Simulation summary

Ge(001)-(2×1):H, reaction SiHCl3(g) + H* → SiHCl2* + HCl(g) (exchange with a surface group; the two bonds swap partners) at a surface Ge atom, 2.56 nm² surface cell by transition-state theory on rev-vdW-DF2//r2SCAN+rVV10 (remark: not checked against measurements) => log10 of the rate in s⁻¹ per unoccupied site for gas-phase reactant at 1 Torr crossing the barrier at 300 °C -9.6, log10 of the rate in s⁻¹ per unoccupied site for gas-phase reactant at 1 Torr crossing the barrier at 400 °C -7.8, log10 of the rate in s⁻¹ per unoccupied site for gas-phase reactant at 1 Torr crossing the barrier at 500 °C -6.5, common logarithm of the rate constant in s⁻¹ for the adsorbed reactant to cross the barrier at 300 °C -0.3, common logarithm of the rate constant in s⁻¹ for the adsorbed reactant to cross the barrier at 400 °C 1.7, common logarithm of the rate constant in s⁻¹ for the adsorbed reactant to cross the barrier at 500 °C 3.2
aqueous Si(OH)2F-OSiH3 + H3PO4 reaction (Si–O cleavage, SiO2 cluster model), 1 M etchant, no further explicit water, associative path by ωB97M-V/SMD//B3LYP-D4 (remark: this method missed its lab check) => electronic energy of the pre-reaction complex with respect to the separated reactants -41.8 kJ/mol, TS1 electronic energy relative to the free reactants (Si-O bond forms) -24.2 kJ/mol, electronic energy of formation of the first intermediate (adduct) from the isolated reactants -28.3 kJ/mol, second-step (H transfer) transition-state electronic energy relative to the reactants at infinite separation 6.1 kJ/mol, ΔEel(separated reactants → adduct IM2) -8.6 kJ/mol, electronic energy change from the separated reactants to transition state 3 (Si-O bond dissociation) -7.9 kJ/mol